First-principles data

## O-deficient Si-doped monoclinic HfO2 (P21/c), 6.25% of cations replaced by Si and 1.56% of O sites vacant without charge compensation, fully relaxed Hf30Si2O63 supercell, one special quasi-random structure
r2SCAN+rVV10 results
remark: not checked against measurements
relative energy with respect to the ferroelectric Pca2_1 phase: -46.2 meV per formula unit

## tetragonal (P42/nmc) Hf0.5Zr0.5O2, stress-free, one quasi-random Hf16Zr16O64 cell
r2SCAN+rVV10 results
remark: this method missed its lab check
relative energy with respect to the ferroelectric Pca2_1 phase: 53.9 meV per formula unit

## antipolar orthorhombic (Pbca) HfO2 with Zr on 50% of the cation sites, with the dopants filling adjacent cation planes in turn, normal to the polar phase's c axis, stress-free, Hf16Zr16O64 cell
DFT-PBEsol results
remark: not checked against measurements
relative energy with respect to the ferroelectric Pca2_1 phase: -13.9 meV per formula unit

## monoclinic P21/c HfO2 with 6.25% cation-site Er doping and 1.56% of O sites vacant for charge compensation, fully relaxed Hf30Er2O63 supercell, one special quasi-random structure
HSE06 on r2SCAN+rVV10 geometries results
remark: not checked against measurements
relative energy with respect to the ferroelectric Pca2_1 phase: -62.9 meV per formula unit

## t-phase ZrO2 (P42/nmc) with 12.5% Y (cation-site basis) and 3.12% compensating O vacancies (O-site basis), fully relaxed Zr28Y4O62 supercell, one special quasi-random structure
DFT-r2SCAN results
remark: the same calculation in r2SCAN+rVV10 missed its lab check; a more distorted form of the stress-free polar phase is lower
relative energy with respect to the ferroelectric Pca2_1 phase: -43.6 meV per formula unit

## P21/c monoclinic phase of HfO2 with In dopants on 12.5% of cation sites and Nb co-dopants on 12.5%, fully relaxed Hf24In4Nb4O64 supercell, one special quasi-random structure
r2SCAN+rVV10 results
remark: not checked against measurements
relative energy with respect to the ferroelectric Pca2_1 phase: -29.9 meV per formula unit

## P21/c-phase ZrO2 with 3.12% of the cation sites taken by Nb and 1.56% of the anion sites taken by N, fully relaxed Zr31NbO63N supercell, one special quasi-random structure
r2SCAN+rVV10 results
remark: not checked against measurements
relative energy with respect to the ferroelectric Pca2_1 phase: -36.9 meV per formula unit

## monoclinic (P21/c) Hf0.5Zr0.5O2 with Er on 6.25% of the cation sites and compensating vacancies on 1.56% of the O sites, stress-free, one quasi-random Hf15Zr15Er2O63 cell
r2SCAN+rVV10 results
remark: not checked against measurements
relative energy with respect to the ferroelectric Pca2_1 phase: -29.5 meV per formula unit

## tetragonal (P42/nmc) Hf0.5Zr0.5O2 with Ti on 12.5% of the cation sites, stress-free, one quasi-random Hf14Zr14Ti4O64 cell
HSE06 on r2SCAN+rVV10 geometries results
remark: the same calculation in r2SCAN+rVV10 missed its lab check; the tetragonal cell is distorted, and is tetragonal only on average
relative energy with respect to the ferroelectric Pca2_1 phase: 14.6 meV per formula unit

## P21/c monoclinic phase of Hf0.5Zr0.5O2 with Lu dopants on 12.5% of cation sites and Ta co-dopants on 12.5%, fully relaxed Hf12Zr12Lu4Ta4O64 supercell, one special quasi-random structure
HSE06 on r2SCAN+rVV10 geometries results
remark: not checked against measurements
relative energy with respect to the ferroelectric Pca2_1 phase: -52.8 meV per formula unit

## monoclinic (P21/c) HfO2 with Ba on 6.25% of the cation sites and compensating vacancies on 3.12% of the O sites, stress-free, one quasi-random Hf30Ba2O62 cell
r2SCAN+rVV10 results
remark: not checked against measurements
relative energy with respect to the ferroelectric Pca2_1 phase: 4.1 meV per formula unit

## tetragonal (P42/nmc) ZrO2 with La on 12.5% of the cation sites and Nb on 12.5% of the cation sites, stress-free, one quasi-random Zr24La4Nb4O64 cell
DFT (LDA) results
remark: the same calculation in r2SCAN+rVV10 missed its lab check; the polar phase is strongly distorted
relative energy with respect to the ferroelectric Pca2_1 phase: -51.1 meV per formula unit

## tetragonal (P42/nmc) Hf0.5Zr0.5O2 with Gd on 6.25% of the cation sites, Ge on 3.12% of the cation sites and compensating vacancies on 1.56% of the O sites, stress-free, one quasi-random Zr15Hf14Gd2GeO63 cell
HSE06 on r2SCAN+rVV10 geometries results
remark: the same calculation in r2SCAN+rVV10 missed its lab check
relative energy with respect to the ferroelectric Pca2_1 phase: -9.5 meV per formula unit

## monoclinic (P21/c) Hf0.5Zr0.5O2 with Si on 3.12% of the cation sites and uncompensated vacancies on 1.56% of the O sites, stress-free, one quasi-random Zr16Hf15SiO63 cell
r2SCAN+rVV10 results
remark: not checked against measurements
relative energy with respect to the ferroelectric Pca2_1 phase: -24.9 meV per formula unit

## P21/c monoclinic phase of HfO2 with In dopants on 12.5% of cation sites and Ta co-dopants on 12.5%, fully relaxed Hf24In4Ta4O64 supercell, one special quasi-random structure
HSE06 on r2SCAN+rVV10 geometries results
remark: not checked against measurements
relative energy with respect to the ferroelectric Pca2_1 phase: -55.9 meV per formula unit

## gadolinium and scandium co-doped monoclinic ZrO2 (P21/c) on 6.25% and 6.25% of cation sites respectively, with 3.12% of O sites vacant for charge compensation, fully relaxed Zr28Gd2Sc2O62 supercell, one special quasi-random structure
DFT-PBEsol results
remark: not checked against measurements; a more distorted form of the stress-free polar phase is lower
relative energy with respect to the ferroelectric Pca2_1 phase: -39.5 meV per formula unit